Computed values

We ran r2SCAN on LaZrCo2Si2 (P-3m1) (-1% biaxial strain in the (0001) plane) and found that its strain normal to the (0001) plane is 0.901 %.
When Ag$_{3}$Al$_{2}$GaO$_{6}$ (C2/m) is calculated with AM05 (remark: doubtful: it includes the strain energy of another functional's geometry), the energy of mixing from AgAlO2 and AgGaO2 in the R-3m structure is 4.368 meV/atom.
When GaSb$_{4}$As$_{5}$ (Cm) is calculated with PBEsol, the mean electron mass is 0.43 electron masses.
When GaAlB3N5 (R3m) is calculated with PBEsol, the energy of formation is -0.84 eV per atom.
We ran HSE06 on Y$_{3}$Ni$_{2}$Au (P4/mmm) (on the lattice of Y3Ni2Cu) and found that its lowest optical phonon at the zone centre (negative if imaginary) is 49.14 cm⁻¹.
We ran HSE06 on NiPtCuAl (Pmmm) (on the lattice of AgPtCuAl) (remark: doubtful) and found that its lowest optical phonon at the zone centre (negative if imaginary) is 90.72 cm⁻¹.
When GeSi$_{5}$C$_{6}$ (P$\bar{4}$m2) is calculated with GFN1-xTB (tight binding), the computed band gap is 2.01 eV.
We ran PBEsol+DMFT on CuAl2-type Ta$_{2}$Ni and found that its largest lasting moment of a d shell in the paramagnet is 0.050 μB, its largest instantaneous moment of a d shell is 1.083 μB and its mass enhancement of the quasiparticles is 1.052.
When WMo$_{2}$ (Cmcm) is calculated with MS-PBEl, the density of states within about 0.2 eV of the Fermi level is 0.540 states/eV per atom.
When Co$_{2}$NiSi$_{3}$P$_{6}$ (C2) (+2.4% biaxial strain in the (010) plane, other dimensions held) is calculated with HSE06 (remark: doubtful), the computed smallest direct gap is 0.512 eV.
When Zn$_{2}$Ga$_{3}$ScO$_{8}$ (R$\bar{3}$m) is calculated with HSE06+BSE, the refractive index at 589 nm with excitons is 2.010.
When Au2SiS3 (Cmc21) is calculated with LAK, the computed smallest direct gap is 2.280 eV.